monoclinic Pb6SSe5 (space group No. 12), under biaxial strain of +0.5% in the (100) plane
functional: DFT-r2SCAN
remark: without LO-TO splitting
ω_max(Γ): 165 cm⁻¹

rhombohedral BeZnSe2 (space group No. 160), +3% [0001] uniaxial strain
functional: PBEsol on HSE06 bands + spin-orbit coupling
remark: doubtful
μ_n (directional avg., T = 300 K): 511.1 cm² V⁻¹ s⁻¹
electron mobility parallel to the applied stress at room temperature: 580.1 cm² V⁻¹ s⁻¹
average μ_e perpendicular to the stress direction at room temperature: 476.7 cm² V⁻¹ s⁻¹
directionally averaged hole mobility at room temperature: 119.0 cm² V⁻¹ s⁻¹
longitudinal hole mobility μ_h (along the stress, T = 300 K): 43.27 cm² V⁻¹ s⁻¹
average hole mobility perpendicular to the stress at room temperature: 156.9 cm² V⁻¹ s⁻¹